Calculated properties

| Formula | Space group | System | Functional | Result |
|---|---|---|---|---|
| InNbO$_4$ | C2/m, No. 12 | electrons | HSE06 + SOC | thermoelectric power (TEP) at 600 K with doping of 1e+18 per cubic centimetre -773 uV/K; thermoelectric power (TEP) at 600 K with doping of 1e+19 per cubic centimetre -574 uV/K; thermoelectric power (TEP) at 600 K with doping of 1e+20 per cubic centimetre -376 uV/K; thermoelectric power (TEP) at 600 K with doping of 1e+21 per cubic centimetre -178 uV/K |
| SrB$_2$O$_4$ | Pbcn, No. 60 | electrons | r2SCAN + SOC | thermoelectric power (TEP) at 600 K with doping of 1e+18 per cubic centimetre -504 uV/K; thermoelectric power (TEP) at 600 K with doping of 1e+19 per cubic centimetre -308 uV/K; thermoelectric power (TEP) at 600 K with doping of 1e+20 per cubic centimetre -132 uV/K |
| BaSrZn$_2$F$_8$ | I$\bar{4}$, No. 82 | holes | HSE06 + SOC | thermoelectric power (TEP) at 600 K with doping of 1e+18 per cubic centimetre 733 uV/K; thermoelectric power (TEP) at 600 K with doping of 1e+19 per cubic centimetre 535 uV/K; thermoelectric power (TEP) at 600 K with doping of 1e+20 per cubic centimetre 338 uV/K; thermoelectric power (TEP) at 600 K with doping of 1e+21 per cubic centimetre 148 uV/K |
| MgPSe2S | C2/m | holes | HSE06 + SOC | thermoelectric power (TEP) at 600 K with doping of 1e+18 per cubic centimetre 657 uV/K; thermoelectric power (TEP) at 600 K with doping of 1e+19 per cubic centimetre 459 uV/K; thermoelectric power (TEP) at 600 K with doping of 1e+20 per cubic centimetre 263 uV/K; thermoelectric power (TEP) at 600 K with doping of 1e+21 per cubic centimetre 85 uV/K |